We ran PBEsol on the band of the Sn-H stretch of SnH3 bonded to Ge (one mode per cell) at the reacting site after the step SnH4(g) → SnH3* + H* (at neighbouring atoms of two dimers in one row (bare Ge and bare Ge)) on bare silicon (001) surface with a 2×1 reconstruction (2.4 nm² cell) (remark: the product may have lower forms) and found that its harmonic wavenumber is 1881 cm-1.
When Os on In's site in zinc-blende InP in F-43m (net spin 0 μB at charge +1 and 1 μB at charge 0) is calculated with r2SCAN (remark: such values missed their lab check), the relaxation energy (charge +1, from the geometry of charge 0) is 0.15 eV, the Huang Rhys factor (charge +1, from the geometry of charge 0) is 9.1, the effective phonon energy (charge +1, along the +1/0 configuration coordinate) is 14 meV, the relaxation energy (charge 0, from the geometry of charge +1) is 0.14 eV, the Huang Rhys factor (charge 0, from the geometry of charge +1) is 8.9 and the effective phonon energy (charge 0, along the +1/0 configuration coordinate) is 14 meV.
We ran HSE06 on r²SCAN geometries on an O atom (bonded to 2 In and 2 Zn at 2.02 to 2.26 Å) in amorphous multicomponent oxide with In, Ga and Zn cations in a mole ratio of 10:1:1 (defect-free, quenched sample 6) (remark: such values missed their lab check; a learned potential made the glass; the sign means little, as η is near 1) and found that its quadrupole coupling C_Q of ¹⁷O is 2.24 MHz.
When a Si vacancy with added H near the interface of SiO2 on Si(001) (model 3) (3.4 Å into the Si from interface 1) is calculated with r2SCAN (remark: one site in one model; a nearby site is lower; a lower state of another sort isn't counted; includes a wider rearrangement of the stack; its rebonding leaves an atom further out short of a bond; not checked against measurements), the passivation reaction energy (negative if exothermic) exchanging atoms with H2 molecules (Fermi level at mid-gap of Si) is -0.67 eV.
When an In atom (bonded to 6 O; to 5 O without the defect; 3.45 Å from the defect) at interstitial H (charge -1; as a hydroxyl; nearest metals Zn at 2.6 Å, In at 2.7 Å, In at 3.0 Å, In at 3.1 Å and In at 3.1 Å) in amorphous multicomponent oxide with In, Ga and Zn cations in a mole ratio of 2:1:1 is calculated with r2SCAN (remark: not checked against measurements; a learned potential made the glass; metals trap two of the electrons, and in HSE06 such forms are almost never as stable as charge +1; includes a lasting rearrangement of the glass; without the cell's charged background, about 0.2 eV higher per unit of positive charge; with the core hole its sign may differ), the initial-state In 1s binding-energy shift (relative to its element's mean in the defect-free film) is -0.25 eV and the initial-state In 1s binding-energy shift (relative to the same atom without the defect) is -0.14 eV.
When the vacancy–H complex (V(S)–H(i)) in 2H-MoS2 in P63/mmc, hexagonal (2H polytype, at the measured lattice, charge +1, atom: S with 3 Mo at 2.39 to 2.41 Å, 4.0 Å from the defect) is calculated with HSE06 ΔSCF on r²SCAN geometries (remark: such values missed their lab check, which had only other elements), the core-level S 2p binding-energy shift (relative to the perfect crystal) is 0.52 eV.
We ran HSE06 on an As vacancy near the interface of pseudomorphic In0.5Al0.5As on In0.5Ga0.5As(001) (3.7 Å into the In0.5Ga0.5As from interface 1, at a site bonded to 2 Ga + 2 In) (remark: one site in one model) and found that its net spin moment (charge state 0) is 1 μB, its shortest distance across the vacancy, In-In (charge state 0) is 3.01 Å and its largest Hirshfeld spin of one atom, on Ga (charge state 0) is 0.34 μB.
When Zn migration by the vacancy mechanism in Ti3SiC2 in P63/mmc (on Si's site, paired with a vacancy of Si) is calculated with r2SCAN (remark: not checked against measurements), the solute-vacancy binding energy (positive if they attract) is -0.03 eV.
We ran HSE06 on r²SCAN geometries on an O atom (bonded to 3 In at 2.08 to 2.14 Å) in amorphous ternary oxide containing indium and zinc in a mole ratio of 5 to 1 (defect-free, quenched sample 6) (remark: such values missed their lab check; a learned potential made the glass) and found that its quadrupole coupling C_Q of ¹⁷O is 5.95 MHz.
When Sn randomly substituted for Rh in Rh in Fm-3m, cubic (2.9 per 100 lattice sites, atoms at rest, averaged over directions) is calculated with r²SCAN + Kubo-Greenwood on PBEsol geometries, the residual resistivity is 10.0 μΩ cm and the residual resistivity per defect concentration is 3.5 μΩ cm per % of sites.
When the recoil ejection of O from the surface of initially bare W(110), then modified (added O: 14.2 per nm²) (kick along the outward normal to the O atom, which has 3 O-W bonds to the surface and is outermost, 0.85 nm² cell at 0 K) is calculated with RPBE on r²SCAN geometries (remark: the same calculation in r2SCAN missed its lab check on differences between elements' cohesive energies), the frozen-atom removal energy (to take neutral O far away with every atom frozen) is 6.24 eV.
When the reaction H* + H* → H2(g) (recombinative desorption) at two bonded surface atoms (Al-H and As-H) on otherwise bare AlAs(110) surface (1.36 nm² cell) is calculated with HSE06-D3(BJ)//r²SCAN+rVV10 (remark: r2SCAN+rVV10 missed its lab check on barriers; a higher saddle may lie on the way), the activation barrier is 1.24 eV and the reverse barrier (from the adsorbed products) is 1.11 eV.
We ran RPBE on rescaled rev-vdW-DF2 geometries on Ag in place of one Si atom 4.5 Å below the Mo/Si-terminated tetragonal MoSi2(110) surface (remark: the same calculation in rev-vdW-DF2 missed its lab check on pure metals; run without spin, though it may be magnetic) and found that its substitution energy (Ag taken from solid Ag, Si returned to solid Si) is 3.12 eV.
We ran RPBE//r²SCAN+rVV10 on the etch step *InF2 + *O + HF(g) + H2O(g) → *InF2-F + *O-H + H2O(g) (HF splitting its H-F bond over InF2 and O, with H2O as the proton's relay) on surface-fluorinated bixbyite-type In2O3(111) with 3.4 F atoms/nm² in bridging positions (1.78 nm² cell) (remark: not checked against measurements) and found that its co-adsorption energy of both molecules before reaction (negative if bound) is -0.61 eV, its reaction energy (from the separated reactants to the separated products) is -0.43 eV, its reaction energy (from the separated reactants to the adsorbed products, before desorption) is -0.78 eV and its desorption energy of the gaseous product is 0.35 eV.
When rutile TiO2 with 1 La for Ti and 1 Cl for O in 16 formula units (lowest arrangement found, stress-free, space group Cm) is calculated with HSE06 on r²SCAN+rVV10 geometries (remark: not checked against measurements; the rutile cell can't hold a distortion that may lower it; its symmetry isn't settled), the calculated band gap is 3.70 eV.
We ran r2SCAN on polar orthorhombic HfO2 (space group Pca2_1) with 6.25% of the cations replaced by Ba and 12.5% by Ta (stress-free, one quasi-random Hf26Ta4Ba2O64 cell, uniform polarization reversal with oxygen crossing the cation planes, through Pbcm) (remark: the same calculation in r2SCAN+rVV10 missed its lab check; real films switch at far lower fields) and found that its intrinsic coercive field from the path's steepest slope (forward) is 14.6 MV/cm and its intrinsic coercive field from the path's steepest slope (backward) is 18.3 MV/cm.